Calculated properties

crystal  space group  case  method  remark  result
zincite (ZnO)  -  (Cu_Zn + Li_i) complex, ground-state structure at each charge state q  r²SCAN  not checked against measurements  relaxation volume at charge +1, Fermi level at the top of the valence band 5.7 Å³; relaxation volume ΔV_rel of the +1 charge state, Fermi energy at the conduction band edge 7.3 Å³; rate of change of the formation energy with equibiaxial tensile strain in (001), charge +1, Fermi level at the top of the valence band -55 meV/%; lowest slope of formation energy vs. tensile strain among defect orientations, uniaxial stress along [100], charge +1, Fermi level at the valence band maximum -37 meV/%; max. dE_f/dε over orientations (uniaxial stress ∥ [100], tensile ε > 0, q = +1, E_F = E_VBM) 1 meV/%
zinc-blende InP  F-43m  Na_i, in the most stable geometry along its diffusion pathway  GGA-PBEsol  the same calculation in r2SCAN missed its lab check  relaxation volume at charge +1, Fermi level at the top of the valence band 17.1 Å³; relaxation volume ΔV_rel of the +1 charge state, Fermi energy at the conduction band edge 30.0 Å³
B1 MgO  -  Cu_Mg, ground-state structure at each charge state q  r²SCAN  not checked against measurements  relaxation volume of the defect with charge 0 0.4 Å³
baddeleyite-type HfO2  -  Ir_i, ground-state structure at each charge state q  HSE  not checked against measurements  relaxation volume at charge +1, Fermi level at the top of the valence band 11.3 Å³; relaxation volume ΔV_rel of the +1 charge state, Fermi energy at the conduction band edge 11.3 Å³; rate of change of the formation energy with equibiaxial tensile strain in (001), charge +1, Fermi level at the top of the valence band -253 meV/%; strain coefficient of the formation energy for uniaxial stress along [100], tension positive, charge state q = +1, E_F = VBM -158 meV/%
HfSi (hafnium silicide)  Pnma  off-center substitutional Cl at the Si site  r²SCAN  -  Ω_rel (supercell size: 192 sites) 6.9 Å³; minimum interatomic distance between the defect atom and Hf 2.34 Å; off-center displacement of the Cl defect atom 0.67 Å; Bader charge on the Cl point-defect atom -1.00 e
rock-salt TiC  -  In_Ti  GGA-PBEsol  not checked against measurements  relaxation volume ΔV_rel 7.3 Å³; slope of the defect formation energy versus biaxial strain in the (001) plane (tensile positive) -189 meV/%; slope of defect formation energy vs. axial tensile strain, uniaxial stress in the [100] direction -77 meV/%
α-quartz SiO2  P3_221  (O_i + O_i) complex, ground-state structure at each charge state q  r²SCAN  not checked against measurements  relaxation volume at charge -1, Fermi level at the top of the valence band 41.4 Å³; relaxation volume ΔV_rel of the -1 charge state, Fermi energy at the conduction band edge 26.5 Å³
4H-SiC  P6_3mc  Pt_i, in the most stable geometry along its diffusion pathway  r²SCAN  not checked against measurements  relaxation volume of the defect with charge 0 22.3 Å³
Cu  Fm-3m  Cu vacancy at the (111) intrinsic stacking fault  r²SCAN  -  relaxation volume far from the fault -3.7 Å³
monoclinic ZrO2  -  H_i, in the most stable geometry along its diffusion pathway  r²SCAN  not checked against measurements  relaxation volume at charge -1, Fermi level at the top of the valence band 4.6 Å³; relaxation volume ΔV_rel of the -1 charge state, Fermi energy at the conduction band edge 4.5 Å³
w-AlN  -  (O_N + V_N) complex, ground-state structure at each charge state q  HSE  not checked against measurements  relaxation volume at charge +1, Fermi level at the top of the valence band -1.0 Å³; relaxation volume ΔV_rel of the +1 charge state, Fermi energy at the conduction band edge 5.9 Å³; rate of change of the formation energy with equibiaxial tensile strain in (001), charge +1, Fermi level at the top of the valence band 136 meV/%; lowest slope of formation energy vs. tensile strain among defect orientations, uniaxial stress along [100], charge +1, Fermi level at the valence band maximum 32 meV/%; max. dE_f/dε over orientations (uniaxial stress ∥ [100], tensile ε > 0, q = +1, E_F = E_VBM) 82 meV/%
Rh  Fm-3m  one carbon atom captured by a single vacancy, nearest neighbors of C: 5 Rh  r²SCAN  rough, from a coarse k-mesh  relaxation volume ΔV_rel 2.3 Å³
CuAl2 intermetallic  I4/mcm  Ir_Cu  r²SCAN  -  Ω_rel (supercell size: 192 sites) 4.5 Å³; minimum interatomic distance between the defect atom and Cu 2.51 Å; Bader charge on the Ir point-defect atom -4.45 e
Al3Zr intermetallic  I4/mmm  Zr_Al, Wyckoff site of multiplicity 4, site symmetry mmm., D0_23 structure  r²SCAN  -  Ω_rel (supercell size: 128 sites) 12.5 Å³; net atomic charge of antisite Zr from Bader analysis 0.68 e
c-Si  -  (As_Si + V_Si) complex, ground-state structure at each charge state q  r²SCAN  -  relaxation volume of the defect with charge 0 -13.6 Å³; (dE_f/dε_∥)_min over orientations, (001) biaxial strain, tension positive, q = 0 52 meV/%; max. slope of formation energy vs. (001) biaxial tensile strain across orientational variants of the defect, charge 0 208 meV/%; rate of change of the formation energy with uniaxial-stress tensile strain along [110], q = 0, lowest value over orientations -4 meV/%; maximum ∂E_form/∂ε over orientations, uniaxial tension along [110] with lateral relaxation, charge state 0 199 meV/%
BN  F-43m  (O_N + V_B) complex, ground-state structure at each charge state q  HSE  not checked against measurements  relaxation volume at charge -2, Fermi level at the top of the valence band 2.0 Å³; relaxation volume ΔV_rel of the -2 charge state, Fermi energy at the conduction band edge 1.0 Å³; rate of change of the formation energy with equibiaxial tensile strain in (001), charge -2, Fermi level at the top of the valence band -80 meV/%; lowest slope of formation energy vs. tensile strain among defect orientations, uniaxial stress along [110], charge -2, Fermi level at the valence band maximum -46 meV/%; max. dE_f/dε over orientations (uniaxial stress ∥ [110], tensile ε > 0, q = -2, E_F = E_VBM) -35 meV/%